Calculated properties

DD-PBE0 on HSE06 geometries gives Y on Zr's site next to interstitial H in HfZrO4 [Pc] (polar orthorhombic phase, Hf and Zr in alternate (001) planes, charge -1, spin 1/2, about C1 symmetry, nucleus: Zr with 7 O at 2.05 to 2.25 Å, 3.53 Å from the atom with the most spin) (remark: not checked against measurements; this charge is never the stable one) a C$_Q$(⁹¹Zr) of -22.5 MHz. HSE06 gives interstitial Ir in monoclinic hafnium(IV) oxide (charge +2, spin 1/2, about Ci symmetry, nucleus: Hf with 7 O at 2.04 to 2.23 Å, 7.03 Å from the atom with the most spin, mean of 2 alike) (remark: hardly checked against measurements for such a metal; the isotropic part lacks core polarization) a ¹⁷⁷Hf A-tensor eigenvalue of smallest magnitude of 1.92 MHz, a ¹⁷⁷Hf A-tensor eigenvalue of intermediate magnitude of 1.97 MHz and a ¹⁷⁷Hf principal hyperfine coupling constant (largest in magnitude) of 2.29 MHz.